DFT results

compound & space group & system & method & result \\
\hline
B2 CoAl & - & - & MS-PBEl & near-Fermi-level density of states (DOS, window half-width ≈ 0.4 eV) 0.458 states/eV per atom \\
Ni$_{8}$Sb & I4/mmm & - & PET-OMat-S (machine-learned potential) & average volume per atom 11.7 Å^3/atom \\
NbWGe$_{4}$ (110) surface & C2/m & 9.3 Å thin film & SCAN & work function Φ 4.90 eV \\
Mn$_{6}$CoPt & P4/mmm & - & DFT (LDA) & near-Fermi-level density of states (DOS, window half-width ≈ 0.4 eV) 1.500 states/eV per atom; degree of spin polarisation around E$_{F}$ 4.43 %; largest local magnetic moment (spin contribution) 0.710 μB \\